MACE-MPA-0 (machine-learned potential) run on Cr2GaC [R3m] (remark: without LO-TO splitting) finished: highest zone-center phonon frequency = 548 cm-1
HSE run on Ba₃As₂O₈ [R-3m], on the lattice of Ba3V2O8 finished: calculated smallest direct gap = 6.460 eV
r²SCAN run on Ca2BN2Br [R-3m] finished: lowest optical phonon at the zone centre (negative if imaginary) = 78.17 cm⁻¹, mean lattice thermal conductivity at 300 K = 6.973 W/(m K), lattice thermal conductivity across the c axis at 300 K = 8.365 W/(m K), lattice thermal conductivity along the c axis at 300 K = 4.191 W/(m K), mean lattice thermal conductivity at 300 K with a single isotope of each element = 7.155 W/(m K)
HSE run on Ba3NiO4 [R-3c], +2.4% uniaxial strain along [11-20] finished: calculated band gap = 3.51 eV
HISS run on ordered Mg₀.₅Zn₁.₅OS [Pmm2] (remark: doubtful: the cell and its end members may not have kept one structure) finished: energy of mixing from Mg2OS and Zn2OS in the Pmmn structure = -40.51 meV/atom
GGA-PBEsol run on SrAgPdSi₂ [I-4m2] finished: formation energy = -0.55 eV/atom
GGA-PBEsol run on ordered Hg₀.₂₅Mg₀.₇₅S₀.₅Se₀.₅ [Pmm2] finished: lowest optical phonon at the zone centre (negative if imaginary) = 30.72 cm⁻¹, mean electronic relative permittivity = 5.614, long-wavelength refractive index (mean over directions) = 2.369
r²SCAN run on SrPtZn [P6₃/mmc] finished: lowest optical phonon at the zone centre (negative if imaginary) = 55.13 cm⁻¹, resistivity from phonons at 300 K (in the basal plane) = 8.204 μΩ cm, resistivity from phonons at 300 K (along c) = 16.88 μΩ cm, electron-phonon coupling constant λ = 0.232, electrons' mean free path at 300 K = 17.20 nm
WC run on MgTa₂O₆ [C2/m] (remark: doubtful: it includes the strain energy of another functional's geometry) finished: formation energy = -2.83 eV/atom
GGA-PBEsol run on Mg₃BN₃ [P4/mmm] finished: lowest optical phonon at the zone centre (negative if imaginary) = 145.3 cm⁻¹, mean lattice thermal conductivity at 300 K = 15.90 W/(m K), lattice thermal conductivity across the c axis at 300 K = 17.91 W/(m K), mean lattice thermal conductivity at 300 K with a single isotope of each element = 16.37 W/(m K)
PET-MAD-S 1.6 (machine-learned potential) run on ScInW2O8 [P-3m1] (remark: without LO-TO splitting) finished: highest zone-center phonon frequency = 978 cm-1
r²SCAN run on NbSe₄ [P4/mcc] finished: formation energy = -0.60 eV/atom
r²SCAN run on TaNbN2 [P-6] finished: phonon-limited resistivity at 300 K = 15.7 μΩ cm
DFT-LDA run on ordered GeS₀.₂Se₀.₆Te₀.₂ [R3m] (remark: doubtful: it relaxed to a cell whose proportions differ from the given one's by over 8%) finished: calculated band gap = 0.33 eV
HSE run on ordered K₀.₅Rb₀.₅IBr₀.₅Cl₀.₅ [P1] finished: volume = 43.3 Å³/atom
r²SCAN run on MgScCu [Cmcm] finished: density of states within about 0.2 eV of the Fermi level = 0.652 states/eV per atom, Drude plasma energy (mean over directions) = 4.496 eV, resistivity times mean free path, ρλ (mean over directions) = 12.15 10⁻¹⁶ Ω m²
vdW-DF-C09 run on PtAgCu3 [R3m], on the lattice of NiAgCu3 finished: density of states within about 0.2 eV of the Fermi level = 0.305 states/eV per atom
r²SCAN run on WRh [Pmma] finished: lowest optical phonon at the zone centre (negative if imaginary) = 74.15 cm⁻¹
GGA-PBEsol run on NdFeSi₃ [Fmm2] (remark: doubtful) finished: density of states within about 0.4 eV of the Fermi level = 1.482 states/eV per atom, spin polarisation near the Fermi level = 69.28 %, largest spin moment on one atom = 3.052 μB
rVV10 run on Ti₂VZn [P4/mmm] finished: volume = 15.6 Å³/atom
SevenNet-0 (machine-learned potential) run on AlB2-type YSi₂, +1.2% shear strain between [0001] and [1-100] (remark: without LO-TO splitting) finished: highest zone-center phonon frequency = 314 cm-1
rev-vdW-DF2 run on Ga₃BP₃Sb [Amm2] finished: volume = 20.0 Å³/atom
evGW@r²SCAN run on ordered MgGe₂TeS₀.₅Se₁.₅ [Cm] finished: calculated band gap = 0.54 eV
HSE run on HfIr₂Zn [P4/mmm] (remark: without LO-TO splitting) finished: highest zone-center phonon frequency = 209 cm-1